DFT results

| compound | space group | method | result |
|---|---|---|---|
| Cs2BaP2O6 | R-3m | the study of doping limits (r²SCAN, against HSE06's band edges) | n-type doping limit below the conduction-band bottom 2.69 eV |
| Mg2Hg3S5 | I-4m2 | the study of doping limits (r²SCAN+rVV10, against HSE06's band edges) | n-type doping limit below the conduction-band bottom -0.35 eV; p-type doping limit above the valence-band top 0.34 eV; higher doping limit 0.34 eV |
| Na2BaSnS4 | I-42m | the study of doping limits (r²SCAN, against HSE06's band edges) | n-type doping limit below the conduction-band bottom 0.90 eV |
| In27As26N | P1 | the study of doping limits (r²SCAN, against HSE06's band edges) | n-type doping limit below the conduction-band bottom -1.06 eV; p-type doping limit above the valence-band top -0.17 eV |
| defect chalcopyrite zinc aluminum telluride | - | the study of doping limits (r²SCAN, against HSE06's band edges) | n-type doping limit below the conduction-band bottom 0.64 eV; p-type doping limit above the valence-band top 0.53 eV; lower doping limit 0.53 eV |
| MgHf2O5 | Cmcm | the study of doping limits (r²SCAN, against HSE06's band edges) | n-type doping limit below the conduction-band bottom 0.77 eV; p-type doping limit above the valence-band top 2.21 eV |
| LaSeF | P63/mmc | the study of doping limits (r²SCAN, against HSE06's band edges) | n-type doping limit below the conduction-band bottom -1.06 eV; p-type doping limit above the valence-band top 0.88 eV; lower doping limit -1.06 eV |
| CsTm2Cu3Se5 | Cmcm | the study of doping limits (r²SCAN+rVV10, against HSE06's band edges) | n-type doping limit below the conduction-band bottom 1.44 eV; p-type doping limit above the valence-band top 0.00 eV; lower doping limit 0.00 eV |
| CuCd2GaS4 | I-4 | the study of doping limits (r²SCAN, against HSE06's band edges) | n-type doping limit below the conduction-band bottom 0.08 eV; p-type doping limit above the valence-band top 0.36 eV |
| Ba2NbN3 | C2/c | the study of doping limits (r²SCAN, against HSE06's band edges) | n-type doping limit below the conduction-band bottom -0.46 eV; p-type doping limit above the valence-band top 0.79 eV; lower doping limit -0.46 eV |
| KNaBi2Ti4O12 | Amm2 | the study of doping limits (r²SCAN, against HSE06's band edges) | n-type doping limit below the conduction-band bottom 1.21 eV; p-type doping limit above the valence-band top 2.18 eV |
| Sb4Te3Se3 | Cm | the study of doping limits (r²SCAN+rVV10, against HSE06's band edges) | n-type doping limit below the conduction-band bottom 0.06 eV; p-type doping limit above the valence-band top -0.55 eV |